r²SCAN predicts that the (213) boundary between twin-related β-Sn grains (remark: r2SCAN puts another bulk phase lower; a lower structure may exist; may depend on the cell's size) has a minimum Sn-Sn separation of 2.93 Å.